{"formula": "Al2O3 on InP(001) with In termination", "case": "P atom (bonded to 1 P at 2.36 Å and 3 In at 2.46 to 2.57 Å; bonded to the added P; 2.2 Å into the InP from the interface) at P on In's site (charge 0; 0.4 Å into the InP from the interface) in a stack", "xc": "HSE06", "remark": "one small model of the interface; this charge may be bound only by the small cell", "intrinsic-atomic-orbital (IAO) charge of P (ground state) [e]": -0.28}